First-principles data

Compound	Space group	Functional	Result
Fe₃CrV₄O₁₆	C2	r²SCAN+U	largest longitudinal piezoelectric strain coefficient 0.8 pC/N; largest longitudinal piezoelectric stress coefficient 0.12 C/m²; largest transverse coefficient e31,f of a clamped film 0.11 C/m²; hydrostatic piezoelectric coefficient 0.4 pC/N; least principal strain coefficient in a field along the polar axis -0.2 pC/N; largest piezoelectric shear coefficient 1.9 pC/N
Zr15VO32	P1	r2SCAN meta-GGA	largest longitudinal piezoelectric strain coefficient 1.9 pC/N; largest longitudinal piezoelectric stress coefficient 0.45 C/m²; largest transverse coefficient e31,f of a clamped film 0.34 C/m²; hydrostatic piezoelectric coefficient 1.2 pC/N; largest piezoelectric shear coefficient 3.4 pC/N
Bi₂FeGaO₆	P1	r²SCAN+U	largest longitudinal piezoelectric strain coefficient 55.1 pC/N; largest longitudinal piezoelectric stress coefficient 3.69 C/m²; largest transverse coefficient e31,f of a clamped film 3.74 C/m²; hydrostatic piezoelectric coefficient 19.2 pC/N; largest piezoelectric shear coefficient 118.32 pC/N
βII-Li₂FeSiO₄	-	r²SCAN+U	largest longitudinal piezoelectric strain coefficient 11.1 pC/N; largest longitudinal piezoelectric stress coefficient 1.11 C/m²; largest transverse coefficient e31,f of a clamped film 1.07 C/m²; hydrostatic piezoelectric coefficient 2.3 pC/N; least principal strain coefficient in a field along the polar axis -4.9 pC/N; largest piezoelectric shear coefficient 14.2 pC/N
Na₂CoGeO₄	Pc	r²SCAN+U	largest longitudinal piezoelectric strain coefficient 18.1 pC/N; largest longitudinal piezoelectric stress coefficient 0.93 C/m²; largest transverse coefficient e31,f of a clamped film 1.09 C/m²; hydrostatic piezoelectric coefficient 4.3 pC/N; largest piezoelectric shear coefficient 26.7 pC/N
La₃FeO₆	Cmc2₁	r²SCAN+U	largest longitudinal piezoelectric strain coefficient 1.7 pC/N; largest longitudinal piezoelectric stress coefficient 0.09 C/m²; largest transverse coefficient e31,f of a clamped film 0.33 C/m²; hydrostatic piezoelectric coefficient 1.6 pC/N; least principal strain coefficient in a field along the polar axis -1.0 pC/N; largest piezoelectric shear coefficient 4.46 pC/N
Ni2Mo3O8	P63mc	r²SCAN+U	largest longitudinal piezoelectric strain coefficient 7.1 pC/N; largest longitudinal piezoelectric stress coefficient 0.54 C/m²; largest transverse coefficient e31,f of a clamped film 0.79 C/m²; hydrostatic piezoelectric coefficient 1.1 pC/N; least principal strain coefficient in a field along the polar axis 0.32 pC/N; largest piezoelectric shear coefficient 17.9 pC/N
ZnNi₃B₄O₁₀	P1	r²SCAN+U	largest longitudinal piezoelectric strain coefficient 4.8 pC/N; largest longitudinal piezoelectric stress coefficient 0.40 C/m²; largest transverse coefficient e31,f of a clamped film 0.69 C/m²; hydrostatic piezoelectric coefficient 2.4 pC/N; largest piezoelectric shear coefficient 10.5 pC/N